DFT results

[MN12-SX] monoclinic LiSeAsS (Cm), (100) in-plane biaxial strain of +1%: calculated bandgap = 1.08 eV
[HSE06 hybrid DFT] In2GaP2As (I4mm): calculated bandgap = 0.00 eV
[HSE06 hybrid DFT] monoclinic ordered CdSn0.5Ge0.5P1.5As0.5 (Cm): calculated bandgap = 0.36 eV
[rev-vdW-DF2] rhombohedral LaNa3Se3 (R-3): calculated bandgap = 2.58 eV